DFT results

* orthorhombic Ag₄Se₂F (Cmcm): r2SCAN interband ε2 (3 eV) 6.2, interband ε2 (5 eV) 6.0
* tetragonal HfRh₅Si (P4/mmm): r2SCAN interband ε2 (3 eV) 22, interband ε2 (5 eV) 9.4